{"formula": "hexagonal strontium digallide", "sg": "P6/mmm, No. 191", "case": "La at the Sr position, 1 in 8", "xc": "revPBE+D3(BJ)", "remark": "doubtful: it includes the strain energy of another functional's geometry", "ΔE_sub [eV]": -0.45}
{"formula": "BiGeSbTe4", "case": "Sn at the Sb position in a sheet, 1 in 4", "xc": "DFT (PBEsol)", "ΔE_sub [eV]": -0.18}
{"formula": "trigonal AlIn2N3", "sg": "P3m1, No. 156", "case": "Sn at the Al position (site 2 of 2), 1 in 6", "xc": "PET-OMat-S (machine-learned potential)", "ΔE_sub [eV]": 2.90}
{"formula": "hexagonal ordered Hf0.5Zr0.5N", "sg": "P-6m2, No. 187", "case": "Ti at the Zr position, 1 in 9", "xc": "DFT (r2SCAN)", "ΔE_sub [eV]": 0.49}
{"formula": "tetragonal FeNi3", "sg": "I4/mmm, No. 139", "case": "Ga at the Fe position, 1 in 8", "xc": "SevenNet-0 (machine-learned potential)", "ΔE_sub [eV]": -0.68}
{"formula": "rhombohedral iron palladium", "sg": "R-3m, No. 166", "case": "Ni at the Fe position, 1 in 16", "xc": "MACE-MPA-0 (machine-learned potential)", "ΔE_sub [eV]": -0.13}
{"formula": "tetragonal digallium pentatelluride", "sg": "I4/m, No. 87", "case": "Sn at the Ga position, 1 in 8", "xc": "DFT (LDA)", "ΔE_sub [eV]": 0.94}
{"formula": "TiP-type zirconium monoarsenide", "sg": "P63/mmc, No. 194", "case": "P at the As position (site 1 of 2), 1 in 16", "xc": "DFT (PBEsol)", "ΔE_sub [eV]": -0.79}
{"formula": "trigonal SnTe4Zr", "sg": "P-3m1, No. 164", "case": "Al at the Sn position, 1 in 4", "xc": "DFT (LDA)", "remark": "doubtful: it includes the strain energy of another functional's geometry", "ΔE_sub [eV]": -0.72}
{"formula": "monoclinic Al2Ga3InN6", "sg": "Cm, No. 8", "case": "P at the N position (site 1 of 6), 1 in 12", "xc": "SevenNet-0+D3(BJ) (machine-learned potential)", "ΔE_sub [eV]": 3.03}
{"formula": "monoclinic ordered Si1.5Ge0.5C", "sg": "P21, No. 4", "case": "B at the C position (site 1 of 2), 1 in 8", "xc": "DFT (PBEsol)", "ΔE_sub [eV]": 0.26}
{"formula": "trigonal ordered CdSe0.5Te0.5", "sg": "P3m1, No. 156", "case": "As at the Te position, 1 in 9", "xc": "DFT (PBE)", "ΔE_sub [eV]": 1.35}
{"formula": "tetragonal Al2BLaRu2", "sg": "P4/mmm, No. 123", "case": "Mn at the Ru position, 1 in 8", "xc": "DFT (PBE)", "remark": "doubtful: it includes the strain energy of another functional's geometry", "ΔE_sub [eV]": 1.03}
{"formula": "monoclinic ordered Ga0.75Al0.25N", "sg": "Pm, No. 6", "case": "Si at the Ga position (site 1 of 3), 1 in 12", "xc": "MACE-MPA-0 (machine-learned potential)", "ΔE_sub [eV]": -1.23}
{"formula": "trigonal CdO3Zn2", "sg": "P3m1, No. 156", "case": "In at the Cd position, 1 in 4", "xc": "PET-OMAD-S (machine-learned potential)", "ΔE_sub [eV]": -0.77}
{"formula": "monoclinic Ca2Ge3H2Zn", "sg": "Pm, No. 6", "case": "Li at the Ca position (site 1 of 2), 1 in 8", "xc": "PET-OMat-S (machine-learned potential)", "ΔE_sub [eV]": 1.36}